Simulation summary

Within G0W0 from r²SCAN, ordered Mg0.8Zn0.2Se [R3m] is found to have a calculated difference between the direct and fundamental G0W0 band gaps without excitonic effects of 0.00 eV. ScGaO3 [C2/m] was studied in G0W0 from r²SCAN, where its calculated difference between the direct and fundamental G0W0 band gaps without excitonic effects equals 0.00 eV. CuPt-ordered In0.5Ga0.5P [R3m] was studied in G0W0 from r²SCAN, where its calculated difference between the direct and fundamental G0W0 band gaps without excitonic effects equals 0.00 eV. Al2BeSiN4 [I-42m] was studied in G0W0 from r²SCAN, where its calculated difference between the direct and fundamental G0W0 band gaps without excitonic effects equals 0.00 eV. SrNa2O2 [P-3m1] was studied in G0W0 from r²SCAN, where its calculated difference between the direct and fundamental G0W0 band gaps without excitonic effects equals 0.00 eV. orthorhombic In2Ba2O5 was studied in G0W0 from r²SCAN, where its calculated difference between the direct and fundamental G0W0 band gaps without excitonic effects equals 0.00 eV. Within G0W0 from r²SCAN, ZnY2S4 [Pnma] is found to have a calculated difference between the direct and fundamental G0W0 band gaps without excitonic effects of 0.00 eV. Within G0W0 from r²SCAN, ZrLi2N2 [P-3m1] is found to have a calculated difference between the direct and fundamental G0W0 band gaps without excitonic effects of 0.74 eV.